{"compound": "bare Ru(0001) versus amorphous HfO2 with 6.7 OH per nm²", "system": "initial uptake of HfCl4 with no inhibitor, precursor at 10 Pa", "method": "transition-state theory on rev-vdW-DF2//r²SCAN+rVV10 (no better than guessing on published processes)", "remark": "this method missed its lab check on sticking probabilities; first steps on ideal surfaces, not a film's selectivity; one patch of a glass that a learned potential made; this approach missed its lab check on selectivity; uptake on HfO2 may be too high; uptake on Ru(0001) may be too high", "log10 of the ratio of the uptake rate on Ru(0001) to that on HfO2 at 150 °C": 0.0, "log10 of the ratio of the uptake rate on Ru(0001) to that on HfO2 at 250 °C": 0.0, "log10 of the ratio of the uptake rate on Ru(0001) to that on HfO2 at 350 °C": 0.0}